At the SOGGA level, Zn2TaN3 (space group #36) shows a calculated minimum direct energy gap of 2.251 eV. According to DFT-HSE06, Fe3Co4Ga (space group #123) has an average volume per atom of 11.7 Å³ per atom.